| Crystal | Functional | Remark | Mean In Bader charge [e] | Mean Hf Bader charge [e] | Mean O Bader charge [e] |
|---|---|---|---|---|---|
| amorphous In-Hf-O (In:Hf = 5:1) | r²SCAN | a learned potential made the glass; not checked against measurements | 1.94 | 2.70 | -1.30 |